Calculated properties

According to r2SCAN meta-GGA, Ca2Ga2O5 in No. 46 has a volumetric mass density of 4.58 g cm⁻³, an energy relative to competing phases of 9 meV/atom and a cohesive energy Ec of 5.30 eV/atom. In the lab, RuP4 (r (CdP4 type), P21/c) shows a density of 4.86 g/cm³ (298 K, X-ray density). At the r2SCAN meta-GGA level, RuP4 in No. 15 shows a volumetric mass density of 4.82 g cm⁻³, an energy relative to competing phases of 18 meV/atom and a cohesive energy Ec of 4.48 eV/atom. According to r2SCAN meta-GGA, Si28BC31P4 in No. 215 has a volumetric mass density of 3.27 g cm⁻³, a cohesive energy Ec of 6.26 eV/atom and a DOS(EF) of 0.077 per eV per atom. According to r2SCAN meta-GGA, Tl2AgGa3Al4S12 in No. 4 has a volumetric mass density of 3.92 g cm⁻³. According to r2SCAN meta-GGA, Cu2WTe4 in I-42m has a volumetric mass density of 6.65 g cm⁻³, an energy relative to competing phases of 12 meV/atom and a cohesive energy Ec of 3.64 eV/atom. At the r2SCAN meta-GGA level, La2Si2As2P3H in No. 4 shows a volumetric mass density of 4.51 g cm⁻³, an energy relative to competing phases of 11 meV/atom and a cohesive energy Ec of 4.38 eV/atom. At the r2SCAN meta-GGA level, CaPtO3 in No. 11 shows a volumetric mass density of 8.17 g cm⁻³ and a cohesive energy Ec of 5.04 eV/atom. According to r2SCAN+rVV10, ZnB2Se4 in No. 121 has a volumetric mass density of 5.19 g cm⁻³, an energy relative to competing phases of 133 meV/atom and a cohesive energy Ec of 3.83 eV/atom. At the r2SCAN meta-GGA level, LaBS3 in No. 33 shows a volumetric mass density of 3.83 g cm⁻³, an energy relative to competing phases of -48 meV/atom and a cohesive energy Ec of 5.35 eV/atom. According to r2SCAN+rVV10, SrPtSb in No. 187 has a volumetric mass density of 8.44 g cm⁻³, an energy relative to competing phases of 6 meV/atom, a cohesive energy Ec of 4.68 eV/atom and a DOS(EF) of 0.45 per eV per atom. At the r2SCAN+rVV10 level, Ba9Cd4Sb8Te in No. 44 shows a volumetric mass density of 5.46 g cm⁻³, an energy relative to competing phases of 26 meV/atom and a cohesive energy Ec of 3.43 eV/atom. According to r2SCAN meta-GGA, Hg3Ta4O12 in No. 160 has a volumetric mass density of 8.59 g cm⁻³, an energy relative to competing phases of 63 meV/atom and a cohesive energy Ec of 5.86 eV/atom. At the r2SCAN meta-GGA level, Ba4Pt9Au3 in R-3m shows a volumetric mass density of 11.91 g cm⁻³, an energy relative to competing phases of 62 meV/atom, a cohesive energy Ec of 4.98 eV/atom and a DOS(EF) of 0.47 per eV per atom. According to r2SCAN+U, Zn5Ni2O9 in No. 142 has a volumetric mass density of 6.08 g cm⁻³ and an energy relative to competing phases of 114 meV/atom. Experiment gives ZnO (hexagonal, P63mc) a density of 5.66 g/cm³ and a cohesive energy of 3.7563 eV per atom (0 K). At the r2SCAN meta-GGA level, ZnO in No. 186 shows a volumetric mass density of 5.70 g cm⁻³, an energy relative to competing phases of -964 meV/atom and a cohesive energy Ec of 3.76 eV/atom. According to r2SCAN+rVV10, NaZn2(HPO4)(PO4) in No. 2 has a volumetric mass density of 3.27 g cm⁻³, an energy relative to competing phases of -3 meV/atom and a cohesive energy Ec of 4.77 eV/atom. When CeVO4 (I41/amd) is measured, the density is 4730 kg/m³, or 4.73 g/cm³ (295 K). According to r2SCAN+U, monazite-type CeVO4 has a volumetric mass density of 5.19 g cm⁻³ and an energy relative to competing phases of 25 meV/atom. At the r2SCAN meta-GGA level, Cu2In3Sn in No. 115 shows a volumetric mass density of 7.75 g cm⁻³, an energy relative to competing phases of 11 meV/atom, a cohesive energy Ec of 3.08 eV/atom and a DOS(EF) of 0.32 per eV per atom. According to r2SCAN+rVV10, BiSbPo in No. 156 has a volumetric mass density of 8.65 g cm⁻³, an energy relative to competing phases of 13 meV/atom, a cohesive energy Ec of 2.68 eV/atom and a DOS(EF) of 0.037 per eV per atom. At the r2SCAN+rVV10 level, SrGeSF in R-3m shows a volumetric mass density of 3.96 g cm⁻³, an energy relative to competing phases of 81 meV/atom and a cohesive energy Ec of 4.74 eV/atom. According to r2SCAN meta-GGA, Nb13Ge3 in No. 202 has a volumetric mass density of 8.54 g cm⁻³, an energy relative to competing phases of 1 meV/atom, a cohesive energy Ec of 6.24 eV/atom and a DOS(EF) of 0.89 per eV per atom. At the r2SCAN meta-GGA level, Mo3O7F2 in No. 63 shows a volumetric mass density of 4.31 g cm⁻³, an energy relative to competing phases of -25 meV/atom, a cohesive energy Ec of 5.50 eV/atom and a DOS(EF) of 0.16 per eV per atom. According to r2SCAN meta-GGA, Cu2V6O15 in No. 2 has a volumetric mass density of 4.20 g cm⁻³, an energy relative to competing phases of -7 meV/atom, a cohesive energy Ec of 5.70 eV/atom and a DOS(EF) of 0.16 per eV per atom. According to r2SCAN+U, Y3Al3Cr2O12 in Ia-3d has a volumetric mass density of 4.78 g cm⁻³ and an energy relative to competing phases of -6 meV/atom.